Computed values

Within r2SCAN ΔSCF on r2SCAN+rVV10 geometries, a Hf atom (bonded to 4 I, and to 2 O of the surface) of intact adsorbed HfI4 on a-HfO2 with OH coverage of 6.7 nm⁻² (surface coverage 0.84 nm⁻²) (remark: not checked against measurements; one small patch, and a learned potential made the glass; less sure for a transition metal in a compound) is found to have a Hf 4f7/2 CLS relative to Hf coordinated to 4 I in an isolated HfI4 molecule of -1.90 eV, an initial-state contribution to the hafnium 4f7/2 chemical shift from hafnium with 4 bonded iodine neighbours in HfI4 vapour of -1.15 eV and a screening contribution to the Hf 4f7/2 binding energy shift with respect to Hf bound to 4 I atoms in gaseous HfI4 of -0.75 eV. A Hf atom (in C8H21HfO4; bonded to 4 O, and to 2 O of the surface) of reacted Hf(OEt)4 (turned into C8H21HfO4 (with H from the slab, on O)) on hydroxylated α-cristobalite SiO2(101) (single silanols, 4.9 OH/nm²) (surface coverage 0.61 nm⁻²) was studied in PBEsol ΔSCF on r2SCAN+rVV10 geometries (remark: not checked against measurements; other products may be lower; less sure for a transition metal in a compound), where its core-level Hf 4f7/2 binding-energy shift (relative to Hf bonded to 4 O in gaseous Hf(OEt)4) equals -0.01 eV.